Simulation summary

C2H3N3S (P21/c) was studied in r²SCAN+rVV10, where its phonon free energy Fph(50 K) equals 185 meV per atom, its phonon free energy Fph(100 K) equals 183 meV per atom, its phonon free energy Fph(200 K) equals 176 meV per atom, its phonon free energy Fph(298 K) equals 165 meV per atom, its phonon free energy Fph(600 K) equals 110 meV per atom and its phonon free energy Fph(1000 K) equals -4 meV per atom. Mg2CdZnSe4 (I-42m) was studied in r²SCAN+rVV10, where its phonon free energy Fph(50 K) equals 30 meV per atom, its phonon free energy Fph(100 K) equals 25 meV per atom, its phonon free energy Fph(200 K) equals 4 meV per atom, its phonon free energy Fph(298 K) equals -28 meV per atom, its phonon free energy Fph(600 K) equals -170 meV per atom and its phonon free energy Fph(1000 K) equals -416 meV per atom. CuRu2P4O14 (P-1) was studied in DFT-r2SCAN, where its phonon free energy Fph(50 K) equals 93 meV per atom, its phonon free energy Fph(100 K) equals 91 meV per atom, its phonon free energy Fph(200 K) equals 84 meV per atom, its phonon free energy Fph(298 K) equals 70 meV per atom, its phonon free energy Fph(600 K) equals -2 meV per atom and its phonon free energy Fph(1000 K) equals -149 meV per atom. Within DFT-r2SCAN, Zn3Zr3N (Fd-3m) is found to have a phonon free energy Fph(50 K) of 38 meV per atom, a phonon free energy Fph(100 K) of 35 meV per atom, a phonon free energy Fph(200 K) of 19 meV per atom, a phonon free energy Fph(298 K) of -7 meV per atom, a phonon free energy Fph(600 K) of -129 meV per atom and a phonon free energy Fph(1000 K) of -350 meV per atom.